Simulation summary

compound, space group, method, remark, bulk over shear modulus, longitudinal sound speed [km/s], transverse sound speed [km/s], mean sound speed [km/s], Debye temperature [K], minimum lattice thermal conductivity [W/(m K)]
Ge1 Pt1 Si1 Y1, Cmcm, DFT-r2SCAN, "metallic, and in good metals electrons carry most of the heat", 2.75, 4.64, 2.29, 2.58, 288, 0.73
Al9 Ca2 Sr1, R-3m, DFT-r2SCAN, "metallic, and in good metals electrons carry most of the heat", 1.73, 6.34, 3.63, 4.03, 436, 1.0
Bi1 Pd8, I4/mmm, DFT-r2SCAN, "metallic, and in good metals electrons carry most of the heat", 4.97, 4.13, 1.65, 1.86, 221, 0.65
Ag2 Fe1 Ga1 O4, P-3m1, r2SCAN+U, -, 3.49, 5.56, 2.53, 2.85, 369, 1.1
Ni1 Sc8 Zn2, C2/m, DFT-r2SCAN, "metallic, and in good metals electrons carry most of the heat", 2.30, 5.26, 2.76, 3.09, 334, 0.79
MgCrIr2, P4/mmm, DFT-r2SCAN, "metallic, and in good metals electrons carry most of the heat", 1.77, 5.01, 2.84, 3.16, 389, 1.0
Al11 Cu1 Y1, C2/m, DFT-r2SCAN, "metallic, and in good metals electrons carry most of the heat", 2.96, 6.18, 2.98, 3.35, 390, 1.0
Au5 Ca1 Y4, P4/mmm, DFT-r2SCAN, "metallic, and in good metals electrons carry most of the heat", 2.65, 3.54, 1.77, 1.99, 208, 0.48
Cu1 Ga1 Pt2, P4/mmm, DFT-r2SCAN, "metallic, and in good metals electrons carry most of the heat", 2.73, 4.51, 2.24, 2.51, 311, 0.86
La8IrAs3Te4, R-3m, r2SCAN+rVV10, "metallic, and in good metals electrons carry most of the heat", 1.84, 3.94, 2.21, 2.46, 232, 0.47
Al1 Ca1 Pt2 Sn1, P4/nmm, DFT-r2SCAN, "metallic, and in good metals electrons carry most of the heat", 5.49, 3.62, 1.39, 1.57, 172, 0.48
Bi1 La1 O4, C2/c, DFT-r2SCAN, -, 2.32, 5.00, 2.62, 2.93, 355, 0.94